CO* → C* + O* on Ni/Si-terminated NiSi(111); rev-vdW-DF2; transition-state C–O bond length for the bond being broken 2.00 angstrom; imaginary frequency of the transition state (magnitude, rigid slab) 298 cm⁻¹; net QTAIM charge on the adsorbate in the transition state -2.71 e; ZPE correction to E_a,fwd -0.04 eV
scission of surface-bound CH3OH into surface-bound CH3 and OH on Ru(10-11); rev-vdW-DF2; transition-state C–O bond length for the bond being broken 1.93 angstrom; imaginary frequency of the transition state (magnitude, rigid slab) 553 cm⁻¹; net QTAIM charge on the adsorbate in the transition state -0.21 e; ZPE correction to E_a,fwd -0.15 eV
the reaction HCOOH* → HCO* + OH* on Mo(110) precovered with 10.7 F per nm², 1.12 nm² cell; rev-vdW-DF2 (remark: the layer has a lower arrangement that the search missed; the barrier may be too high, as the path starts above the reactants' lowest state; the layer rearranges into a higher form than its reference, and a lower one may exist); transition-state C–O bond length for the bond being broken 1.82 angstrom; imaginary frequency of the transition state (magnitude, rigid slab) 315 cm⁻¹; net QTAIM charge on the adsorbate in the transition state -0.83 e; ZPE correction to E_a,fwd -0.05 eV
O-transfer step from adsorbed CH2CO to the W(110) surface, CH2CO* → CH2C* + O*; rev-vdW-DF2; transition-state C–O bond length for the bond being broken 1.87 angstrom; imaginary frequency of the transition state (magnitude, rigid slab) 442 cm⁻¹; net QTAIM charge on the adsorbate in the transition state -1.51 e; ZPE correction to E_a,fwd -0.06 eV
the reaction CH3CO* → CH3C* + O* on Rh(211); rev-vdW-DF2; transition-state C–O bond length for the bond being broken 1.89 angstrom; imaginary frequency of the transition state (magnitude, rigid slab) 462 cm⁻¹; net QTAIM charge on the adsorbate in the transition state -0.76 e; ZPE correction to E_a,fwd -0.07 eV